Calculated properties

According to r2SCAN+U, MnF2 (space group P-31m) has a largest atomic moment of 4.30 μB, a magnetisation of 0.50 T and a lead of parallel spins over the best other order of -20.5 meV per magnetic atom. When MnF2 (rutile, P42/mnm) is measured, the ordered moment is 5 μB (for Mn).
According to r2SCAN+rVV10, ordered InTe0.5Se2.5 (space group P1) has a density of 5.32 g/cm³, an energy above competing phases of 67 meV/atom and a cohesive energy of 3.02 eV/atom.
According to DFT-r2SCAN, Mn2CoGe (space group Imm2) has a density of 7.65 g/cm³, an energy above competing phases of 92 meV/atom, a cohesive energy of 3.90 eV/atom and a states at Fermi level of 0.56 per eV per atom.
According to DFT-r2SCAN, InGa2Ge3 (space group Imm2) has a volume of 23.1 Å³ per atom.
According to DFT-r2SCAN, ordered Mg0.25Zn0.75CoNi2 (space group Pm-3m) has a density of 8.34 g/cm³, a cohesive energy of 3.91 eV/atom and a states at Fermi level of 0.48 per eV per atom.
According to r2SCAN+U, Rb13Fe17O32 (space group P1) has a volume of 16.8 Å³ per atom.
At the r2SCANh level, needle-like SrHfSe3 (space group Pnma) shows a calculated least direct gap of 1.09 eV, a calculated band gap with spin-orbit coupling of 1.04 eV, a density of 6.45 g/cm³ and an energy above competing phases of 16 meV/atom.
According to DFT-HSE06, ordered MgSn0.5Ge0.5P2 (space group I-4) has a calculated least direct gap of 2.27 eV.
According to DFT-r2SCAN, Cu5RuO4 (space group P2/m) has a density of 6.99 g/cm³, an energy above competing phases of 139 meV/atom, a cohesive energy of 4.24 eV/atom and a states at Fermi level of 0.27 per eV per atom.
At the DFT-r2SCAN level, Mg5O3 (space group I4/mmm) shows a net magnetic moment of 0.00 μB per atom.
According to r2SCAN+rVV10, Sr2As (space group R-3m) has a density of 3.25 g/cm³, an energy above competing phases of 105 meV/atom, a cohesive energy of 3.36 eV/atom and a states at Fermi level of 0.30 per eV per atom.
According to r2SCAN+U, AgCuRhTiO4 (space group Cm) has a density of 6.41 g/cm³, an energy above competing phases of 92 meV/atom and a states at Fermi level of 0.13 per eV per atom.
According to DFT-r2SCAN, TiAu6 (space group P4/n) has a formation energy of -0.21 eV per atom.
According to DFT-r2SCAN, Ta2Au2Ge (space group P1) has a net magnetic moment of 0.00 μB per atom.
According to DFT-r2SCAN, Fe2Co3Al (space group Cmmm) has a density of 7.64 g/cm³, an energy above competing phases of 16 meV/atom, a cohesive energy of 4.84 eV/atom and a states at Fermi level of 0.17 per eV per atom.
At the DFT-r2SCAN level, the (100) surface of Y2FeRu (space group I4/mmm) shows a work function of 3.21 eV.